r2SCAN+rVV10 run on hexagonal YSF(10-10) with a face-centered cubic Pt(110) overlayer finished: shortest distance across = 2.28 Å, interface dipole = 0.725 eV